{"formula": "gas-phase EI fragmentation ScH2(NH2) + e⁻ → [ScH(NH2)]⁺ (rearrangement ion) + H + 2e⁻", "xc": "B2GP-PLYP-D3(BJ)//ωB97X-D3(BJ)", "remark": "not checked against measurements; a ground state's spin is unsure", "thermochemical threshold at 0 K [eV]": 9.43}
{"formula": "gas-phase ion-pair formation e⁻ + Se(NMe2)(OH) → Se(OH)⁻ + NMe2⁺ + e⁻", "xc": "PBE0-D3(BJ)//ωB97X-D3(BJ)", "remark": "not checked against measurements; a ground state's spin is unsure; the ion is taken intact, though it has a lower isomer", "thermochemical threshold at 0 K [eV]": 9.19}
{"formula": "ReO2⁺ + O + 2e⁻ channel in electron ionization of gaseous ReO3", "xc": "CCSD(T)//ωB97X-D3(BJ)", "remark": "not checked against measurements; some of this molecule's thresholds have a large triples correction; a ground state's spin is unsure", "thermochemical threshold at 0 K [eV]": 15.70}
{"formula": "electron-impact ion-pair formation from gas-phase CH3CF2CH3 yielding CH3CF2⁺ and CH3⁻", "case": "parent molecule: 2,2-difluoropropane", "xc": "ωB97M-V//ωB97X-D3(BJ)", "remark": "not checked against measurements", "thermochemical threshold at 0 K [eV]": 11.66}
{"formula": "the gas-phase dissociative electron attachment e⁻ + Zn(nBu) → Zn + nBu⁻", "xc": "B2GP-PLYP-D3(BJ)//ωB97X-D3(BJ)", "remark": "not checked against measurements", "thermochemical threshold at 0 K [eV]": 0.57}
{"formula": "the gas-phase dissociative electron attachment e⁻ + PdCl2(PMe3) → PdCl(PMe3) + Cl⁻", "xc": "B2GP-PLYP-D3(BJ)//ωB97X-D3(BJ)", "remark": "not checked against measurements", "thermochemical threshold at 0 K [eV]": -0.10}
{"formula": "gas-phase dissociative electron attachment e⁻ + ZnH(hmds) → Zn(hmds)⁻ + H", "case": "hmds: bis(trimethylsilyl)amido", "xc": "PBE0-D3(BJ)//ωB97X-D3(BJ)", "remark": "not checked against measurements", "thermochemical threshold at 0 K [eV]": 1.64}
{"formula": "gas-phase electron-impact dissociative ionization C2F5CH2OH + e⁻ → H⁺ + CF3CF2CHOH + 2e⁻", "case": "parent molecule: 2,2,3,3,3-pentafluoro-1-propanol", "xc": "ωB97M-V//ωB97X-D3(BJ)", "thermochemical threshold at 0 K [eV]": 17.44}